According to hybrid DFT (HSE06), triclinic Mg6PdTe35O78 in #1 has a theoretical band gap E_g of 1.92 eV. According to hybrid DFT (HSE06), triclinic MgNiIn4Al4F30 in #2 has a theoretical band gap E_g of 3.86 eV. At the DD-r2SCANH level, AlSiCN in P3m1 shows a theoretical band gap E_g of 4.70 eV. At the hybrid DFT (HSE06) level, monoclinic NaPtAsS2 in #4 shows a theoretical band gap E_g of 2.49 eV. At the HSE06+D3 level, monoclinic BaSnS2 in #14 shows a theoretical band gap E_g of 2.09 eV. As measured, it has a band gap of 2.4 eV (monoclinic). According to DD-r2SCANH with spin-orbit coupling, rhombohedral Ca2ThBrF5 in #166 has a theoretical band gap E_g of 1.88 eV. According to hybrid DFT (HSE06), triclinic LiHCO3 in #2 has a theoretical band gap E_g of 7.40 eV. According to DFT (r2SCAN), rhombohedral Ru3Pt in #166 has a theoretical band gap E_g of 0.00 eV. At the DFT (r2SCAN) level, orthorhombic La2HfO5 in #62 shows a theoretical band gap E_g of 4.59 eV. According to hybrid DFT (HSE06), trigonal Ca7Mg2Sb2Te6 in #164 has a theoretical band gap E_g of 1.87 eV. According to DFT (r2SCAN), Mn2Co2CuSb2 in P-4m2 has a theoretical band gap E_g of 0.00 eV. At the hybrid DFT (HSE06) level, Ag2HgCl4 in Fd-3m shows a theoretical band gap E_g of 2.18 eV. At the r2SCAN+rVV10 level, trigonal MgSn5Si4Te12 in #149 shows a theoretical band gap E_g of 0.12 eV. According to hybrid DFT (HSE06), tetragonal AgZn2GaSe4 in #121 has a theoretical band gap E_g of 1.89 eV. According to hybrid DFT (HSE06), AgGa15O16F16 in P2 has a theoretical band gap E_g of 2.19 eV. According to r2SCANh, Zn16Sn16O47S in P1 has a theoretical band gap E_g of 2.40 eV. At the hybrid DFT (HSE06) level, InOCl in Pmmn shows a theoretical band gap E_g of 3.81 eV. At the OFR2 level, CuZnTi4N3 in P3m1 shows a theoretical band gap E_g of 0.00 eV. At the hybrid DFT (HSE06) level, monoclinic Na2ZnCoO4 in #13 shows a theoretical band gap E_g of 2.64 eV. According to hybrid DFT (HSE06), tetragonal BaSr3Ti2Ge2O12 in #123 has a theoretical band gap E_g of 2.95 eV. At the hybrid DFT (HSE06) level, monoclinic Mg7Mn2O10 in #5 shows a theoretical band gap E_g of 2.14 eV. According to hybrid DFT (HSE06), monoclinic AlTaO4 in #12 has a theoretical band gap E_g of 5.75 eV. According to HSE06+D3, monoclinic RbKLiAlAs2 in #12 has a theoretical band gap E_g of 2.53 eV. At the hybrid DFT (HSE06) level, Ba2PbMoO6 in P21/c shows a theoretical band gap E_g of 2.13 eV.